Simulation summary

Fe4Ga2O9 [C2/m]
functional: r2SCAN+U
volume: 11.0 Å³/atom

tetragonal TiNb5Mn9Sn4Ge [I-4]
functional: r2SCAN meta-GGA
volume: 16.3 Å³/atom

SrMgPF [R-3m]
functional: r2SCAN meta-GGA
volume: 20.6 Å³/atom

triclinic Li7Mn20O40 [P1]
functional: r2SCAN+U
volume: 10.0 Å³/atom

monoclinic AlCO2N [C2/c]
functional: r2SCAN meta-GGA
volume: 8.4 Å³/atom

rhombohedral Mn4Rh3Pt [R-3m]
functional: r2SCAN meta-GGA
volume: 14.3 Å³/atom

triclinic BiNbSb2Te6 [P-1]
functional: r2SCAN+rVV10
volume: 32.0 Å³/atom

tetragonal Fe2Ni5Cu [P4/mmm]
functional: r2SCAN meta-GGA
volume: 11.0 Å³/atom

triclinic Cu2Hg2O5 [P-1]
functional: r2SCAN+rVV10
volume: 14.0 Å³/atom

rhombohedral Ti11B18C2 [R-3m]
functional: r2SCAN meta-GGA
volume: 8.7 Å³/atom

cubic MgSe [F-43m]
functional: r2SCAN+rVV10
volume: 34.1 Å³/atom

monoclinic In4C [P21/m]
functional: r2SCAN meta-GGA
volume: 23.1 Å³/atom

tetragonal TiV4W3 [P-4m2]
functional: r2SCAN meta-GGA
volume: 14.8 Å³/atom

rhombohedral VPS3 [R-3]
functional: r2SCAN+rVV10
volume: 19.2 Å³/atom

Ba2V3(PF6)F18 [R-3]
functional: HSE06 hybrid DFT
volume: 35.9 Å³/atom

tetragonal ZnFe2F8 [P-4]
functional: r2SCAN+U
volume: 13.0 Å³/atom